When Mn$_{3}$Sb$_{2}$ [Ibam] is calculated with r2SCAN, the net magnetic moment is 1.00 μB/atom. We ran r2SCAN on SbTeI [Pnma] and found that its density is 5.53 g/cm³, its energy above competing phases is -24 meV/atom and its cohesive energy is 2.29 eV/atom. Measurements on SbTeI (Pnma) find a density of 5.96 g/cm³ (298 K, X-ray). We ran r²SCAN+rVV10 on CoSeBr [Pmmn] (remark: the magnetic order is undecided) and found that its largest atomic moment is 0.09 μB, its magnetisation is 0.00 T, its size of the spin polarisation at Fermi level is 56 % and its lead of parallel spins over the best other order is 1 meV per magnetic atom. When Gd2O2Br [I4/mmm] is calculated with r²SCAN+rVV10, the density is 7.52 g/cm³ and the cohesive energy is 6.31 eV/atom. When CsLuF$_{4}$ [Fd$\bar{3}$m] is calculated with PBE0, the calculated least direct gap is 6.77 eV, the density is 6.08 g/cm³ and the energy above competing phases is 246 meV/atom. We ran r2SCAN on ilmenite-type ZnSiO3 [R-3] and found that its calculated least direct gap is 4.93 eV. We ran r2SCAN on TiNi6Si [P4/mmm] and found that its volume is 10.9 Å³/atom. We ran r²SCAN+rVV10 on Hg$_{3}$InBr$_{3}$Cl$_{3}$ [R$\bar{3}$] and found that its volume is 30.1 Å³/atom. We ran r2SCAN on Sc$_{2}$TcO$_{5}$ [Cmcm] and found that its density is 4.31 g/cm³, its energy above competing phases is 63 meV/atom and its cohesive energy is 6.54 eV/atom. When NaBiNi$_{2}$O$_{6}$ [P312] is calculated with r²SCAN+U, the density is 5.43 g/cm³ and the energy above competing phases is 40 meV/atom. When Li2SiF6 [R3] is calculated with HSE06, the formation energy is -3.25 eV/atom. Measurements on Li2SiF6 (P321) find a formation enthalpy of -2880 kJ/mol, or -3.317 eV/atom (298.15 K). We ran r2SCAN on NaWSbO$_{6}$ [P1] and found that its net magnetic moment is 0.00 μB/atom. When V6PtAu [Pm-3] (no spin) is calculated with r2SCAN, the bulk modulus is 221 GPa. We ran HSE06 on LuSCl [P63mc] and found that its calculated least direct gap is 4.80 eV. We ran r2SCAN on Ca$_{2}$AuBi [Fm$\bar{3}$m] and found that its density is 7.43 g/cm³. We ran r²SCAN+rVV10 on AgBaSeF [P4/nmm] and found that its formation energy is -2.30 eV/atom.